Computed values

formula & system & theory & remark & result \\
\hline
protonolysis reaction AlH(CH3)(OH)(g) + H2O(g) → AlH(OH)2(g) + CH4(g) & - & PBE0-D3(BJ)//ωB97X-D3(BJ) & the same calculation in ωB97M-V missed its lab check on activation energies & activation enthalpy at 298 K (from separated reactants, singlet path) -16.7 kJ/mol \\
protonolysis reaction GeClI3(g) + HI(g) → GeI4(g) + HCl(g) & - & PW6B95-D3(BJ)//ωB97X-D3(BJ) & the same calculation in ωB97M-V missed its lab check on activation energies & activation enthalpy at 298 K (from separated reactants, singlet path) 127.3 kJ/mol \\
protonolysis reaction ReCl5(g) + CH3OH(g) → Re(CH3O)Cl4(g) + HCl(g) & - & r2SCAN-D4//ωB97X-D3(BJ) & the same calculation in ωB97M-V missed its lab check on activation energies; strong spin-orbit coupling is left out & activation enthalpy at 298 K (from separated reactants, triplet path) -20.9 kJ/mol \\
the gas-phase addition RuOF4 + H2S → Ru(OH)(SH)F4 & - & PBE0-D3(BJ)//ωB97X-D3(BJ) & not checked against measurements; spin-contaminated; a far lower saddle may exist & activation enthalpy at 298 K (from separated reactants, triplet path) 62.6 kJ/mol \\
the gas-phase protolysis Ir(acac)(cod) + (CH3)2NNH2 → Ir(CH3N(CH3)NH)(cod) + Hacac & Hacac: acetylacetone (enol), acac: acetylacetonate, cod: 1,5-cyclooctadiene & PW6B95-D3(BJ)//ωB97X-D3(BJ) & the same calculation in ωB97M-V missed its lab check on activation energies; the saddle lies below the separated products & activation enthalpy at 298 K (from separated reactants, singlet path) 73.9 kJ/mol \\
protonolysis reaction MoI4(g) + CH3OH(g) → Mo(CH3O)I3(g) + HI(g) & - & ωB97M-V//ωB97X-D3(BJ) & this method missed its lab check on activation energies & activation enthalpy at 298 K (from separated reactants, triplet path) 21.0 kJ/mol \\
TaF5 + GeH4 → TaHF4 + GeH3F (gas-phase ligand exchange) & - & CCSD(T)//ωB97X-D3(BJ) & not checked against measurements; the saddle lies below the separated products; its basis overbinds saddles with such heavy atoms, so the barrier is probably too low & activation enthalpy at 298 K (from separated reactants, singlet path) 95.7 kJ/mol \\
the gas-phase ligand exchange AlH(CH3)2 + Si(CH3)3(N(CH3)2) → Al(N(CH3)2)(CH3)2 + SiH(CH3)3 & - & PBE0-D3(BJ)//ωB97X-D3(BJ) & not checked against measurements & activation enthalpy at 298 K (from separated reactants, singlet path) -19.4 kJ/mol \\
vapor-phase conversion of HfCl4 to Hf(CH3N(CH3)NH)Cl3 by protonolysis with (CH3)2NNH2 (byproduct HCl) & - & r2SCAN-D4//ωB97X-D3(BJ) & the same calculation in ωB97M-V missed its lab check on activation energies; the saddle lies below the separated products & activation enthalpy at 298 K (from separated reactants, singlet path) 9.1 kJ/mol \\
ZrF4 + SiCl3 → ZrF3 + SiCl3F (abstraction, gas phase) & - & CCSD(T)//ωB97X-D3(BJ) & the same calculation in ωB97M-V missed its lab check on activation energies; its basis overbinds saddles with such heavy atoms, so the barrier is probably too low & activation enthalpy at 298 K (from separated reactants, doublet path) 21.1 kJ/mol \\
protonolysis reaction Ta(CH3)2(NH2)Cl2(g) + NH3(g) → Ta(CH3)(NH2)2Cl2(g) + CH4(g) & - & CCSD(T)//ωB97X-D3(BJ) & the same calculation in ωB97M-V missed its lab check on activation energies; its basis overbinds saddles with such heavy atoms, so the barrier is probably too low & activation enthalpy at 298 K (from separated reactants, singlet path) 49.3 kJ/mol \\
gas-phase ligand exchange MoH2(EtCp)2 + AlH3 → MoH3(EtCp) + AlH2(EtCp) & - & PBE0-D3(BJ)//ωB97X-D3(BJ) & not checked against measurements; the saddle lies below the separated products & activation enthalpy at 298 K (from separated reactants, triplet path) 81.1 kJ/mol \\
gas-phase reaction (MeCp)PtMe3 + PH3 → Pt(CH3)3(PH2) + MeCpH & MeCpH: 1-methylcyclopentadiene & PBE0-D3(BJ)//ωB97X-D3(BJ) & the same calculation in ωB97M-V missed its lab check on activation energies; the saddle lies below the separated products & activation enthalpy at 298 K (from separated reactants, singlet path) 60.5 kJ/mol \\
protonolysis reaction NbCl5(g) + PH3(g) → Nb(PH2)Cl4(g) + HCl(g) & - & CCSD(T)//ωB97X-D3(BJ) & the same calculation in ωB97M-V missed its lab check on activation energies; its basis overbinds saddles with such heavy atoms, so the barrier is probably too low & activation enthalpy at 298 K (from separated reactants, singlet path) 83.2 kJ/mol \\
oxidative addition of PH3 to Pt(CH3)2(cod) in the gas phase, giving PtH(CH3)2(PH2)(cod) & cod: 1,5-cyclooctadiene & r2SCAN-D4//ωB97X-D3(BJ) & the same calculation in ωB97M-V missed its lab check on activation energies & activation enthalpy at 298 K (from separated reactants, singlet path) 77.0 kJ/mol \\
the gas-phase ligand exchange TaBr5 + GeH4 → TaHBr4 + GeH3Br & - & PBE0-D3(BJ)//ωB97X-D3(BJ) & not checked against measurements & activation enthalpy at 298 K (from separated reactants, singlet path) 72.7 kJ/mol \\
homogeneous gas reaction in which Pt(CH2CHCH2)2 oxidatively adds HBr to afford PtH(CH2CHCH2)2Br & - & PBE0-D3(BJ)//ωB97X-D3(BJ) & the same calculation in ωB97M-V missed its lab check on activation energies & activation enthalpy at 298 K (from separated reactants, singlet path) 43.5 kJ/mol \\
SnCl2 + SiH(CH3)3 → SnHCl + SiCl(CH3)3 (gas-phase ligand exchange) & - & PW6B95-D3(BJ)//ωB97X-D3(BJ) & not checked against measurements & activation enthalpy at 298 K (from separated reactants, singlet path) 56.8 kJ/mol \\
gas-phase protolysis RuCp2 + PH3 → Ru(PH2)Cp + CpH & - & PW6B95-D3(BJ)//ωB97X-D3(BJ) & the same calculation in ωB97M-V missed its lab check on activation energies; the saddle lies below the separated products & activation enthalpy at 298 K (from separated reactants, singlet path) 193.9 kJ/mol \\
Al(C2H5)3 + CF3 → Al(CH3CH)(C2H5)2 + CHF3 (abstraction, gas phase) & - & r2SCAN-D4//ωB97X-D3(BJ) & the same calculation in ωB97M-V missed its lab check on activation energies & activation enthalpy at 298 K (from separated reactants, doublet path) -1.5 kJ/mol \\
protonolysis reaction Ta(OH)F4(g) + H2O(g) → Ta(OH)2F3(g) + HF(g) & - & r2SCAN-D4//ωB97X-D3(BJ) & the same calculation in ωB97M-V missed its lab check on activation energies; the saddle lies below the separated products & activation enthalpy at 298 K (from separated reactants, singlet path) 8.1 kJ/mol \\
the gas-phase abstraction V(N(CH3)2)4 + H → V(CH3NCH2)(N(CH3)2)3 + H2 & - & PW6B95-D3(BJ)//ωB97X-D3(BJ) & the same calculation in ωB97M-V missed its lab check on activation energies & activation enthalpy at 298 K (from separated reactants, triplet path) -2.9 kJ/mol \\
protonolysis reaction SiF(OCH3)3(g) + HF(g) → SiF2(OCH3)2(g) + CH3OH(g) & - & r2SCAN-D4//ωB97X-D3(BJ) & the same calculation in ωB97M-V missed its lab check on activation energies & activation enthalpy at 298 K (from separated reactants, singlet path) 35.1 kJ/mol \\
protonolysis reaction GeH4(g) + CH3SH(g) → GeH3SCH3(g) + H2(g) & - & PBE0-D3(BJ)//ωB97X-D3(BJ) & the same calculation in ωB97M-V missed its lab check on activation energies & activation enthalpy at 298 K (from separated reactants, singlet path) 191.6 kJ/mol \\
protonolysis reaction SiHCl3(g) + CH3CH2OH(g) → SiCl3OCH2CH3(g) + H2(g) & - & ωB97M-V//ωB97X-D3(BJ) & this method missed its lab check on activation energies & activation enthalpy at 298 K (from separated reactants, singlet path) 108.7 kJ/mol \\
F + Hf(CH3O)4 → HF + Hf(CH3O)3(HCHO) (abstraction, gas phase) & - & PW6B95-D3(BJ)//ωB97X-D3(BJ) & the same calculation in ωB97M-V missed its lab check on activation energies; the saddle lies below the separated products & activation enthalpy at 298 K (from separated reactants, doublet path) -182.9 kJ/mol \\